Within HSE, Cs2TeCl2Br4 (I4/mmm) (in the Rb2TeCl2Br4 lattice) is found to have a lowest optical phonon frequency at Γ (imaginary shown as negative) of 22.89 1/cm. Within rVV10, InGa2Te2Se (Cm) (under biaxial strain of +3% in the (001) plane, other dimensions fixed) is found to have a lowest optical phonon frequency at Γ (imaginary shown as negative) of 32.92 1/cm. Within SevenNet-l3i5 (machine-learned potential), MgLaCu2Ge2 (P-3m1) is found to have a lowest optical phonon frequency at Γ (imaginary shown as negative) of 77.72 1/cm. GdCo2Ge2 (I4/mmm) was studied in GGA-PBEsol (remark: not the ground state), where its lowest optical phonon frequency at Γ (imaginary shown as negative) equals 118.9 1/cm. Within DFT-LDA, ε-InSe (uniaxially strained by +1.5% along [11-20]) is found to have a lowest optical phonon frequency at Γ (imaginary shown as negative) of 17.99 1/cm. Within EAM (force field), Co2FeAl (Fm-3m) (under biaxial strain of -3% in the (001) plane) is found to have a lowest optical phonon frequency at Γ (imaginary shown as negative) of 192.2 1/cm. Ga2Se2Te (I41md) (uniaxially strained by -3% along [001]) was studied in r²SCAN, where its lowest optical phonon frequency at Γ (imaginary shown as negative) equals 45.85 1/cm, its orientation-averaged phonon thermal conductivity at 300 K equals 3.299 W m-1 K-1, its lattice thermal conductivity perpendicular to the c axis at 300 K equals 3.450 W m-1 K-1, its c-axis lattice thermal conductivity at 300 K equals 2.996 W m-1 K-1 and its isotopically pure lattice thermal conductivity κ_pure at 300 K, averaged over x, y and z equals 3.351 W m-1 K-1. Pt6AuAs (Fm-3m) was studied in HISS, where its lowest optical phonon frequency at Γ (imaginary shown as negative) equals -134.2 1/cm. TiTe (I41md) (on the lattice of HfTe) was studied in MACE-MPA-0 (machine-learned potential), where its lowest optical phonon frequency at Γ (imaginary shown as negative) equals 86.01 1/cm. Pb2CrO4 (I4/mmm) was studied in GGA-PBEsol, where its lowest optical phonon frequency at Γ (imaginary shown as negative) equals -26.33 1/cm. Within GGA-PBEsol, AuIn2 (I4/mcm) is found to have a lowest optical phonon frequency at Γ (imaginary shown as negative) of 34.97 1/cm. Ag2PbCdCl6 (R3) was studied in HSE, where its lowest optical phonon frequency at Γ (imaginary shown as negative) equals 32.14 1/cm. Ba2MoO4 (I4/mmm) was studied in HSE, where its lowest optical phonon frequency at Γ (imaginary shown as negative) equals 93.02 1/cm. Within r²SCAN, ScPt2In (P4/mmm) is found to have a lowest optical phonon frequency at Γ (imaginary shown as negative) of 86.17 1/cm. Within HSE06+D3(BJ), β-AuSe (under uniaxial strain of +1.5% in the [001] direction, other dimensions fixed) is found to have a lowest optical phonon frequency at Γ (imaginary shown as negative) of 55.34 1/cm. InHCl (I4/mmm) was studied in HSE, where its lowest optical phonon frequency at Γ (imaginary shown as negative) equals 25.46 1/cm. Mg4CdZnO6 (P-3m1) was studied in PET-OMat-S (machine-learned potential), where its lowest optical phonon frequency at Γ (imaginary shown as negative) equals 71.75 1/cm, its orientation-averaged phonon thermal conductivity at 300 K equals 6.884 W m-1 K-1, its lattice thermal conductivity perpendicular to the c axis at 300 K equals 7.463 W m-1 K-1, its c-axis lattice thermal conductivity at 300 K equals 5.727 W m-1 K-1 and its isotopically pure lattice thermal conductivity κ_pure at 300 K, averaged over x, y and z equals 7.045 W m-1 K-1. Within GGA-PBEsol, Y6MoO12 (R-3) (+1.5% uniaxial strain along [11-20]) is found to have a lowest optical phonon frequency at Γ (imaginary shown as negative) of 103.8 1/cm, a mean electronic dielectric constant ε∞ of 4.915 and an orientationally averaged refractive index in the long-wavelength limit of 2.217. Within PET-OMat-S (machine-learned potential), NbAu (P4/mmm) is found to have a lowest optical phonon frequency at Γ (imaginary shown as negative) of 119.6 1/cm. Within rVV10, In2GeF4 (I4/mmm) is found to have a lowest optical phonon frequency at Γ (imaginary shown as negative) of -114.0 1/cm. Ti4WCo3 (P4/mmm) was studied in r²SCAN, where its lowest optical phonon frequency at Γ (imaginary shown as negative) equals 70.86 1/cm. W2ZnSi3 (P4mm) was studied in GGA-PBEsol, where its lowest optical phonon frequency at Γ (imaginary shown as negative) equals 125.8 1/cm, its ρph(300 K) in the ab plane equals 79.66 micro-ohm cm, its c-axis ρe-ph at 300 K equals 118.5 micro-ohm cm, its EPC constant λ equals 1.063 and its electron mean free path (EMFP) at 300 K equals 1.564 nm. Within DFT-LDA, Rh2InSn (P4/mmm) is found to have a lowest optical phonon frequency at Γ (imaginary shown as negative) of 106.1 1/cm. Within HSEsol, BaCdPt2Al (I-4m2) is found to have a lowest optical phonon frequency at Γ (imaginary shown as negative) of 66.01 1/cm.